Simulation summary

Ba<sub>3</sub>HfTiSnO<sub>9</sub> (P3m1) was studied in HSE06 (remark: doubtful: it includes the strain energy of another functional's geometry), where its energy of mixing from Ba3HfSn2O9 and Ba3HfTi2O9 in the P-3m1 structure equals -1.151 meV/atom.